[r2SCAN] alpha-Cr, ISPIN = 1: density = 7.63 g/cm³, cohesive energy = 3.23 eV/atom, states at Fermi level = 0.585 per eV per atom [observed: Cr (Im-3m): density = 7.19 g/cm³ (wrought metal), cohesive energy = 397.2 kJ/mol, or 4.117 eV per atom]
[Boltzmann equation in r2SCAN+U] NiAs2O4 (P42/mbc): share of the lattice thermal conductivity that is tunnelling between modes at 300 K by the Boltzmann equation in r2SCAN+U = 5.00 %, mean width of the phonons, as a share of their frequency, at 300 K by the Boltzmann equation in r2SCAN+U = 1.50 %
[r2SCAN] tetragonal Sr2Rh6P5 (#139): volume = 17.4 Å³ per atom
[r2SCAN] Zn4TeSe3 (R3m): lattice thermal conductivity along a at 300 K by the Boltzmann equation in r2SCAN = 12.49 W/(m K), lattice thermal conductivity along b at 300 K by the Boltzmann equation in r2SCAN = 12.49 W/(m K), lattice thermal conductivity along c at 300 K by the Boltzmann equation in r2SCAN = 9.85 W/(m K), free path beyond which half of the heat is carried at 300 K by the Boltzmann equation in r2SCAN = 109.0 nm, mean lattice thermal conductivity with one isotope of each element at 300 K by the Boltzmann equation in r2SCAN = 12.14 W/(m K), share of the heat-carrying phonons' scattering that is by four-phonon collisions in r2SCAN at 300 K = 15.6 %
[HSE06] tetragonal Ga2GeTe (#122): volume = 26.8 Å³ per atom
[r2SCAN+U] orthorhombic YMnFeO5 (#55): density = 5.25 g/cm³, energy above competing phases = -16 meV/atom
[r2SCAN] monoclinic Ni3(PO4)(P2O7) (#14): bulk modulus = 70 GPa
[r2SCANh] monoclinic Y2Te4O11 (#15): electronic permittivity = 4.18, lowest optical vibration at Γ = 44 cm⁻¹, highest vibration at Γ, with the longitudinal shift = 836 cm⁻¹
[r2SCAN] monoclinic BaMg2Ga2N4 (#8): lattice thermal conductivity in its best direction at 300 K by the Boltzmann equation in r2SCAN = 11.11 W/(m K)
[r2SCAN] monoclinic Pd8InTe2 (#12): bulk modulus = 116 GPa
[phonons at Γ and the response to a field (r2SCAN)] triclinic BaGa2SiSe6 (#1): static permittivity, as AMSET was given it = 13.4, polar phonon's effective energy = 15 meV
[r2SCAN, with independent particles] tetragonal Ti2CuIn (#139): film's extinction coefficient k at 248 nm = 2.37, film's refractive index n at 248 nm = 2.14
[Meep, on r2SCAN] LiSmSn (P63mc): contrast of the mask's dense lines = 92.6 %, mask's difference in best focus between two pitches = 15.8 nm
[r2SCAN+rVV10] tetragonal Hf2Zn(102) slab (#139): surface energy = 2.25 J/m²
[Boltzmann equation in r2SCAN+U, with Mo's mass set to 27] MgMo2O4 (Fd-3m), temperature: 300, grain: 50, mass of: Mo, mass: 27.0 (remark: without scattering by spins): lattice thermal conductivity along b at 300 K by the Boltzmann equation in r2SCAN+U, with one element's mass changed = 40.10 W/(m K), lattice thermal conductivity along c at 300 K by the Boltzmann equation in r2SCAN+U, with one element's mass changed = 40.10 W/(m K), mean lattice thermal conductivity in grains of 50 nm at 300 K by the Boltzmann equation in r2SCAN+U, with one element's mass changed = 16.06 W/(m K)
[r2SCAN] hexagonal Sc2AsSe (#194): width of the hyperbolic range of photon energy = 0.48 eV, chroma C* = 1, lightness L* = 62, redness a* = -1, yellowness b* = 0.0, least plasma energy over polarisations = 2.03 eV